Computed values

1. gaseous BH3(SMe2), name: (dimethyl sulfide)trihydridoboron: binary-encounter-Bethe (BEB) theory on G0W0 levels//ωB97X-D3(BJ) (remark: this method missed its lab check) peak total electron-impact ionization cross section 13.4 Å²
2. short-circuited Cr/o-ZrO2/Cr heterostructure (polar Pca2_1 phase, all layers (111)-oriented), 6-cation-layer film, bcc-Cr strained to the film lattice, abrupt monodomain model, polarization referenced to the cubic fluorite phase: RPBE on r2SCAN+rVV10 geometries (remark: not checked against measurements; the electrode is strained by up to 6.5%; an electrode reconstructed; sensitive to spin) out-of-plane electric field in the film (negative if it opposes the polarization) 2.3 MV/cm
3. chlorinated α-Al2O3(0001) bearing 5.1 nm⁻² terminal Cl and 5.1 nm⁻² bridging OH, reaction O-H* + ZrCl4 → O-ZrCl3* + HCl (first ligand exchange), in-plane supercell area of 1.37 nm²: HSE06-D3(BJ)//r2SCAN+rVV10 (remark: r2SCAN+rVV10 missed its lab check on barriers) activation barrier (from the adsorbed state) 1.89 eV, transition-state energy (relative to the separated reactants) 1.34 eV, reverse barrier (from an intermediate) 0.28 eV
4. (100) silicon with a 2×1 dimer reconstruction and every dimer atom singly H-terminated, etch step Br2(g) → Br (held as an anion, near the surface but with no covalent bond to it) + Br (on a further Si and its neighbour Si), with the surface's Si-Si parted (the first reaction of Br2 near the Si-Si dimer bond of (*Si)2(*SiH)SiBr), simulation cell of 1.18 nm²: transition-state theory on HSE06-D3(BJ)//r2SCAN+rVV10 with a ωB97M-V cluster correction (remark: r2SCAN+rVV10 missed its lab check on barriers; another bond may react more easily) log10 of the rate of crossing the barrier in s⁻¹ (from the gas at 1 Torr, per free site, 25 °C) -7.0, log10 of the rate of crossing the barrier in s⁻¹ (from the gas at 1 Torr, per free site, 250 °C) -3.0, log10 of the rate of crossing the barrier in s⁻¹ (from the gas at 1 Torr, per free site, 600 °C) -0.8, log10 of the rate constant of crossing the barrier in s⁻¹ (from the adsorbed state, 25 °C) -0.7, log10 of the rate constant of crossing the barrier in s⁻¹ (from the adsorbed state, 250 °C) 4.9, log10 of the rate constant of crossing the barrier in s⁻¹ (from the adsorbed state, 600 °C) 7.9
5. a-Ga-Zn-O (cation ratio Ga:Zn = 2:1), O atom (neighbours Ga at 1.87 Å (which has 4 O), Ga at 1.90 Å (4 O), Ga at 1.91 Å (4 O); 2.51 Å from the defect) at an O vacancy (charge 0; the missing O was bonded to 2 Ga and 1 Zn; nearest metals Ga at 1.6 Å, Zn at 1.8 Å, Ga at 2.3 Å, Ga at 2.5 Å and Zn at 3.4 Å): r2SCAN with a full core hole (remark: such values missed their lab check; a learned potential made the glass) shift of the onset of the O K-edge absorption (relative to the same atom without the defect) 0.27 eV, shift of the centroid of the O K-edge absorption (relative to the same atom without the defect) -0.31 eV
6. amorphous InGaZnO4 quenched at 3 K/ps, Zn atom (bonded to 4 O; 3.37 Å from the defect) at an O vacancy (charge +2; the missing O was bonded to 1 In and 1 Ga; nearest metals In at 2.3 Å, Zn at 2.9 Å, Ga at 3.1 Å, In at 3.2 Å and In at 3.3 Å): LAK on r2SCAN geometries (remark: such values missed their lab check; a learned potential made the glass; includes a lasting rearrangement of the glass) quadrupole coupling C_Q of ⁶⁷Zn -20.8 MHz
7. non-crystalline In–Ga–Zn oxide with [In]:[Ga]:[Zn] = 2:1:1, O atom (bonded to 1 In, 1 Ga and 1 Zn; 3.36 Å from the defect) at an O vacancy (charge 0; the missing O was bonded to 1 In and 2 Ga; nearest metals In at 1.6 Å, Ga at 1.7 Å, Ga at 2.2 Å, Zn at 3.4 Å and Zn at 3.5 Å): r2SCAN (remark: not checked against measurements; a learned potential made the glass; with the core hole its sign may differ) initial-state O 1s binding-energy shift (relative to its element's mean in the defect-free film) -0.31 eV, initial-state O 1s binding-energy shift (relative to the same atom without the defect) -0.22 eV
8. amorphous In-Ga-Zn oxide (In:Ga:Zn = 3:1:1), Ga atom (bonded to 4 O; 3.86 Å from the defect) at an O vacancy (charge +2; the missing O was bonded to 2 In and 1 Ga; nearest metals Ga at 2.1 Å, In at 2.2 Å, In at 2.3 Å, In at 3.2 Å and Zn at 3.3 Å): HSE06 on r2SCAN geometries (remark: such values missed their lab check; a learned potential made the glass; includes a lasting rearrangement of the glass) quadrupole coupling C_Q of ⁷¹Ga -18.8 MHz
9. non-crystalline In–Ga–Zn oxide with [In]:[Ga]:[Zn] = 4:1:1, Ga atom (bonded to 4 O at 1.80 to 1.88 Å), defect-free, melt-quenched sample 5: r2SCAN (remark: such values missed their lab check; a learned potential made the glass) quadrupole coupling C_Q of ⁷¹Ga -18.0 MHz, field-gradient asymmetry η 0.64
10. TS for gas-phase activation of H2S by RhH(CO)3 via oxidative addition to form RhH2(SH)(CO)3, singlet PES: ωB97X-D3(BJ) magnitude of the imaginary frequency 749 cm-1, total Hirshfeld charge on the first reactant's atoms 0.14 e
11. a Si dangling bond (backed by two Si and one O) near the interface of Al2O3 on Si(001), 0.6 Å into the Si from interface 2, the lower (001) face of Si against Al2O3, total charge 0, reaction: Si-H + H2O → Si-OH + H2: RPBE (remark: one path at one site in one model; not checked against measurements) forward barrier 1.16 eV, reverse barrier 1.38 eV, reaction energy (final less initial state) -0.22 eV
12. YCoSi2 (Cmcm): r2SCAN (remark: not checked against measurements) share of the projected density of states at the Fermi level (Y s orbitals) 1 %, share of the projected density of states at the Fermi level (Y p orbitals) 1 %, share of the projected density of states at the Fermi level (Y d orbitals) 28 %, share of the projected density of states at the Fermi level (Co s orbitals) 1 %, share of the projected density of states at the Fermi level (Co p orbitals) 3 %, share of the projected density of states at the Fermi level (Co d orbitals) 38 %
13. the aqueous conversion of [Mn(C3H4N2)2(H2O)4]²⁺ (octahedral, sextet, ligand bound by 2 ring N, protonated at ring N ×2) to [Mn(C3H4N2)2(H2O)3]²⁺ (trigonal bipyramidal, sextet, ligand bound by 2 ring N, protonated at ring N ×2), balanced by liquid water; ligand, in any protonation state: imidazole: LC-ωPBE-D3(BJ)/SMD//B3LYP-D4 with no outer waters (remark: not checked against measurements) standard Gibbs energy change at 25 °C 1.1 kJ/mol
14. ZnO(0001) (wurtzite, hydroxylated, 5.6 bridging OH/nm²), In atom (in C2H7InNO; bonded to O and N, and to 2 O of the surface) of the adsorbed product of the step O-In(NMe2)2* + H2O → O-In(NMe2)(OH)* + HNMe2 (earlier: In(NMe2)3 monomer binds at O-H and loses NMe2 as HNMe2), 0.92 nm⁻² coverage: r2SCAN ΔSCF on r2SCAN+rVV10 geometries (remark: not checked against measurements; the slab has an unscreened polarization field; the product may have lower forms) core-level In 3d5/2 binding-energy shift (relative to In bonded to 3 N in gaseous In(NMe2)3) -2.67 eV, initial-state part of the In 3d5/2 shift (relative to In bonded to 3 N in gaseous In(NMe2)3) -1.94 eV, final-state (screening) part of the In 3d5/2 shift (relative to In bonded to 3 N in gaseous In(NMe2)3) -0.73 eV
15. amorphous In-Zn oxide (In:Zn = 5:1), In atom (bonded to 6 O; 2.43 Å from the defect) at an O vacancy holding two H (charge +2; as one H on metal and a hydroxyl; the missing O was bonded to 3 In; nearest metals In at 2.0 Å, In at 2.3 Å, In at 2.7 Å, Zn at 2.8 Å and In at 3.5 Å): r2SCAN (remark: not checked against measurements; a learned potential made the glass; without the cell's charged background, about 0.2 eV higher per unit of positive charge; with the core hole its sign may differ) initial-state In 1s binding-energy shift (relative to its element's mean in the defect-free film) -0.19 eV, initial-state In 1s binding-energy shift (relative to the same atom without the defect) 0.06 eV
16. wurtzite GaN (P63mc), As on N's site next to Ca on Ga's site, charge 0, spin 1/2, about C3v symmetry, nucleus: Ca with 4 N at 2.19 to 2.50 Å and 1 As at 2.63 Å, part of the defect, 2.63 Å from the atom with the most spin: DD-PBE0 on HSE06 geometries quadrupole coupling eQVzz/h of ⁴³Ca -6.83 MHz, net spin on the atom (in its Voronoi cell) 0.090 electrons
17. rutile (titania), Mo_Ti, total spin moment of 2 μB in the 0 charge state and 3 μB in the -1 charge state, with a metastable structure in the 0 charge state: HSE06 (remark: depends on the cell's size; such energies were too low in their lab check) vertical photoionization energy (electron release from charge -1) 1.40 eV
18. a-In-Ga-O (cation ratio In:Ga = 1:5), O atom (bonded to 3 Ga; 3.03 Å from the defect) at an O vacancy with one H 2.2 Å away (charge -1; as H on metal; the missing O was bonded to 3 Ga; the metals nearest to the vacant site are Ga at 1.5 Å, Ga at 1.6 Å, Ga at 2.2 Å, In at 3.2 Å and Ga at 3.4 Å): HSE06 on r2SCAN geometries (remark: such values missed their lab check; a learned potential made the glass; metals trap two of the electrons, and in HSE06 such forms are almost never as stable as charge +1) quadrupole coupling C_Q of ¹⁷O 5.01 MHz
19. BSG dielectric containing four boron atoms per 15 silicon atoms (represented by Si30B8O72), reaction Si-O + HCl → Si-Cl + H-O of one molecule with one Si-O bond, at one 1.62 Å bond picked for a low transition state, with the attacked Si bonded to 4 O, and the leaving O to 1 B and 1 Si at an angle of 136° to the bond, at the transition state: r2SCAN+rVV10 (remark: the glass is a bond-switching model) distance from the attacked Si to the leaving O 2.19 Å, distance from the attacked Si to the molecule's Cl 2.17 Å, distance from the molecule's Cl to the transferred H 2.14 Å, distance from the leaving O to the transferred H 0.98 Å
20. bare (110)-oriented tungsten surface, C atom (bonded to 2 H, N and C, and to W of the surface) of intact adsorbed Hf(NEtMe)4, 0.67 nm⁻² coverage: r2SCAN on r2SCAN+rVV10 geometries Bader charge of C (ground state) 0.26 e, Bader charge of C (with the core hole, counting its charge) -0.76 e, adsorbate's gain of Bader electrons with the core hole (which overstates the charge transfer) 0.61
21. gas-phase dissociative ionization e⁻ + LaEt2(OH) → LaEt(OH)⁺ (rearranged) + C2H5 + 2 e⁻: CCSD(T)//ωB97X-D3(BJ) (remark: not checked against measurements) thermochemical threshold energy at 0 K 7.33 eV
22. cubic ordered In0.25Al0.75As (P-43m), Pd_In, alloy with ordered site occupancies: HSE06 (remark: less sure for a partly filled d or f shell; a charge may not be stable) transition level above valence band (-2/-3) 2.11 eV, transition level below conduction band (-2/-3) 0.04 eV
23. heavily Zn-doped 4H-SiC (P6_3mc) with 6.25% substitution on the Si sublattice (3.0×10²¹ cm⁻³), neutral dopants periodically arranged on hexagonal sites (4 C neighbors, symmetry 3m), undoped lattice constants from r2SCAN, SOC omitted: LAK on r2SCAN geometries (remark: not checked against measurements; another form is close in energy, and other methods may prefer it; its carriers are neither clearly free nor bound; the valence band edge is ill-defined) theoretical mean energy of the second-lowest minority-spin impurity band in the gap (above the valence band edge) 0.54 eV, theoretical bottom of the second-lowest minority-spin impurity band in the gap (above the valence band edge) 0.03 eV, theoretical top of the second-lowest minority-spin impurity band in the gap (above the valence band edge) 0.92 eV, filling of the second-lowest minority-spin impurity band in the gap 6 %, share on Zn of the second-lowest minority-spin impurity band in the gap 20 %, share on Zn's neighbors of the second-lowest minority-spin impurity band in the gap 57 %
24. Al2SiO5 (amorphous), reaction Al-O + HCl → Al-Cl + H-O of one molecule with one Al-O bond, site: 1.81 Å Al–O bond (typical), attacked Al CN 4 (O), leaving O with 1 Si and 2 Al neighbours at 112° and 122° to the bond, transition state: r2SCAN+rVV10 (remark: a learned potential made the glass; other bonds change too) imaginary wavenumber with the rest of the glass held still 309 cm-1, distance from the attacked Al to the leaving O 2.51 Å, distance from the attacked Al to the molecule's Cl 2.67 Å, distance from the molecule's Cl to the transferred H 1.43 Å, distance from the leaving O to the transferred H 1.50 Å
25. bulk InP (F-43m) in which 3.12% of the indium sites are occupied by gallium (impurity density 6.1×10²⁰ cm⁻³), periodic dopant array, charge state q = 0, cell fixed to the undoped r2SCAN+rVV10 lattice, no SOC: HSE06 on r2SCAN geometries (remark: this method missed its lab check) theoretical change in the band gap on doping (between the host-like band edges) -0.022 eV
26. rutile stannic oxide, Zn_Sn, charge -1, spin 1/2, about Cs symmetry, nucleus: Sn with 6 O at 2.06 to 2.07 Å, 4.8 Å from the atom with the most spin, mean of 2 alike: PBEsol on HSE06 geometries (remark: the isotropic part lacks core polarization) isotropic ¹¹⁹Sn hyperfine coupling a 22.2 MHz, axial ¹¹⁹Sn hyperfine coupling b (A∥ = a + 2b) -0.19 MHz
27. reaction SiCl4* → SiCl3* + Cl* on Si-terminated C54-TiSi2(111) precovered with 3.3 (Cp) per nm², in-plane cell area 1.82 nm²: harmonic transition-state theory on r2SCAN+rVV10//rev-vdW-DF2 (remark: the same calculation in rev-vdW-DF2 missed its lab check on clean surfaces' barriers; may be too fast, as any rise to the separated fragments isn't counted) log10 of the forward rate constant in s⁻¹ (200 °C) -1.6, log10 of the forward rate constant in s⁻¹ (300 °C) 1.1, log10 of the forward rate constant in s⁻¹ (400 °C) 2.9, log10 of the reaction probability per collision from the gas (300 °C, if the layer doesn't block it) -11.2
28. a shorted capacitor of tetragonal (P4mm) PbTiO3 (001) between Ru(0001) electrodes, 11 cation planes thick, ending in TiO2, hcp Ru strained to fit the film, abrupt single-domain model: r2SCAN+rVV10 (remark: this method missed its lab check; a band edge is near the Fermi level in r2SCAN+rVV10, so carriers may spill into the film; electrons in the film probably pin an interface's barrier; includes any change in the interface's bonding) change in the electron barrier on polarization switching (pointing away from the electrode minus toward it) 0.18 eV
29. zinc-blende gallium(III) arsenide (F-43m), O_As–B_Ga complex, charge 0, spin 1/2, about C3v symmetry, nucleus: As with 4 Ga at 2.45 to 2.46 Å, 5.85 Å from the atom with the most spin, mean of 3 alike: HSE06 (remark: this charge is never the stable one; the isotropic part lacks core polarization; in a test radical the isotropic part was over 25% off the all-electron value) principal ⁷⁵As hyperfine value (smallest in size) 64.3 MHz, principal ⁷⁵As hyperfine value (middle in size) 65.5 MHz, principal ⁷⁵As hyperfine value (largest in size) 84.7 MHz
30. V_O near the a-La2O3/a-HfO2 interface, interface 1, depth 5.7 Å into a-La2O3, 4 lanthanum neighbors: HSE06 (remark: one site in one model; the glass itself may hold the carrier; the defect moves or rebonds away from this site; not converged with the cell's size; a lower structure may be missing; this method missed its lab check) transition level above valence band of amorphous La2O3 (+2/-1) 4.13 eV, transition level below conduction band of amorphous La2O3 (+2/-1) 0.59 eV, transition level above valence band of amorphous HfO2 (+2/-1) 4.85 eV, transition level below conduction band of amorphous HfO2 (+2/-1) 0.71 eV
31. amorphous In-Zn oxide (In:Zn = 2:1), Zn atom (with a share of the trapped electrons; neighbours O at 1.94, 1.94 and 2.29 Å; nearest metal In at 2.72 Å; 2.82 Å from the defect) at an O vacancy holding one H (charge -1; as H on metal; the missing O was bonded to 4 In; nearest metals In at 1.7 Å, In at 2.4 Å, In at 2.5 Å, In at 2.5 Å and Zn at 2.8 Å): r2SCAN (remark: a learned potential made the glass; it may ionize in a larger cell; metals trap two of the electrons, and in HSE06 such forms are almost never as stable as charge +1; includes a lasting rearrangement of the glass) gain of s electrons in the atom's sphere (relative to the same atom without the defect) 0.08
32. zinc-blende ZnSe, Ga_Zn, [defect] = 1×10²⁰ cm⁻³, q = +1, ignoring scattering from mobile carriers: PBEsol (partly with r2SCAN force constants) + T-matrix and Boltzmann transport (remark: the same calculation in r2SCAN missed its lab check on dopants that give free carriers; the defect's scattering is probably a little low) lattice thermal conductivity at 200 K 27.4 W/(m K), lattice thermal conductivity at 400 K 12.4 W/(m K), lattice thermal conductivity at 600 K 7.56 W/(m K)